First-principles data

AlN(0001) surface with three F atoms per four surface Al atoms, surface Al atom (bonded to 3 N and F; 1.8 Å below the adsorbate-free surface's top heavy atom) beside intact adsorbed AlMe2Cl, coverage 1.00 per nm²; r2SCAN ΔSCF on r2SCAN+rVV10 geometries (remark: its lab check passed, but had no case like this; the slab has an unscreened polarization field; at best metastable, as a reacted form is lower; a bond of the surface opens); final-state (screening) part of the Al 2p3/2 shift (relative to the substrate's own line) 0.28 eV